Calculated properties

AgGaTe2 in I-42d, Pm on Ag's site, in the growth that favours it most by r²SCAN+rVV10 with HSE06 band edges (remark: further charges may be stable) => formation energy with the Fermi level at midgap 2.43 eV
ScEr3K4O8 in R-3m, Ho dopant on an Er site, under the most favorable growth conditions for the defect by r²SCAN with HSE06 band edges => formation energy with the Fermi level at midgap 0.03 eV
nickel(III) fluoride (NiF3) in R-3, (10-11) face, top layer a half layer of Ni, then F, from the bulk band edges by r²SCAN+U (remark: The electron affinity lies outside the usual range, so it may be wrong) => electron affinity 9.33 eV
CuLaO3(221) surface in Pm-3m, top layer a half layer of CuO2, then LaO, from the bulk band edges by r²SCAN => valence band maximum below the vacuum level 5.27 eV
WIn6O12 in R-3, W monovacancy by r²SCAN with HSE06 band edges => N_unpaired (q = +4) 2, N_unpaired (q = +3) 1, N_unpaired (q = 0) 0.00, N_unpaired (q = -1) 1, N_unpaired (q = -2) 0.00, N_unpaired (q = -6) 0.00
Bi2Se2S in Pnma by r²SCAN+rVV10 => cell volume per atom 27.0 Å^3/atom
LaNb3O9 in P21/m, (10-2) surface, ending in 2 O over 2 O and LaO, from the bulk band edges by r²SCAN => electron affinity 4.57 eV
BN in F-43m, Be on B's site next to Be on B's site by PBE0 (remark: a level of Be_B–Be_B(0) may be missing) => (0/−1) charge transition level above the VBM 0.54 eV
HgCu2SiSe2S2 in Fmm2, vanadium dopant on a Cu site by r²SCAN with HSE06 band edges (remark: further charges may be stable) => N_unpaired (q = +2) 2, N_unpaired (q = +1) 3
HgC4N3H5Cl2(001) surface in P21/m, top layer H, then C and 2 H by r²SCAN+rVV10 => direction-averaged surface stress (tensile positive) -0.1 N/m
TiAlN2 in P4/mmm, Cu at infinite dilution by r²SCAN (remark: it replaces Al; with a chemical potential of -2.23 eV for the replaced atom) => ΔH_sol (elemental solute reference) -0.70 eV
In2Cu2O5 in Pna21, neutral Cu monovacancy, Wyckoff position 4a at (0.01, 0.16, 0), Cu-rich limit by r²SCAN => defect formation energy (no ionic relaxation) 3.80 eV, total moment difference (final − initial) 3 μB
wurtzite ZnO in P63mc, Li on Zn's site next to S on O's site by HSE (remark: Li_Zn–S_O(+5) can rearrange into a lower defect; Li_Zn–S_O(+5) may not be converged) => metastable (+5/+4) charge transition level above the VBM 0.33 eV, metastable (+5/+4) charge transition level below the CBM 2.20 eV
ZrBa6S8(210) surface in Fm-3m, top layer S, then Ba4S2, from the bulk band edges by r²SCAN+rVV10 => valence band maximum below the vacuum level 4.53 eV
perovskite Ni3MgC, neutral Mg monovacancy, Mg-rich by r²SCAN => formation enthalpy 2.01 eV
Ca3AsCl3 in Pm-3m, Cl antisite on the As site, under the most favorable growth conditions for the defect by r²SCAN+rVV10 with HSE06 band edges (remark: further charges may be stable) => formation energy with the Fermi level at midgap 0.03 eV
Ti3O3N2 in Cm, small electron polaron by r²SCAN (remark: no self-trapped carrier was found) => trapping energy 0.00 eV
BiCa4SbO(101) surface in I4mm, top layer Ca, then Sb, from the bulk band edges by r²SCAN+rVV10 => valence band maximum below the vacuum level 3.24 eV
CaPbO3 in Pnma, (010) surface, ending in CaO over O, from the bulk band edges by HSE => electron affinity 4.16 eV
indium triphosphide (InP3) in R-3m, (10-11) face, top layer In, then P by r²SCAN => surface energy γ 0.48 J/m²
SrCu(OH)4·H2O(10-1) surface in P2/c, top layer H, then a half layer of O, H, H, SrO, H and 2 O, from the bulk band edges by HSE => valence band maximum below the vacuum level 5.54 eV
B2 barium monoselenide(111) surface, top layer a half layer of Ba, then Se by r²SCAN+rVV10 => direction-averaged surface stress (tensile positive) 0.6 N/m
C6H12CaMnO12(31-1) surface in C2/c, top layer H (out of CH4O), then H, HO (out of HO2), a half layer of H2O2, O (out of HO2), CH3O (out of CH4O) and O, from the bulk band edges by r²SCAN+U+rVV10 => valence band maximum below the vacuum level 5.14 eV
Ni5P2(0001) surface in P63cm, top layer 3 Ni, then 2 P by r²SCAN => electron work function 4.33 eV